Simulation summary

| Formula | Space group | Case | Method | N(E) within ~0.4 eV of E_F [states/eV per atom] |
|---|---|---|---|---|
| Pd-Zn compound PdZn7 | Fm-3m, #225 | indium substituting for zinc (In_Zn) (next to 12 Zn), 1 in 28 | BEEF-vdW | 0.297 |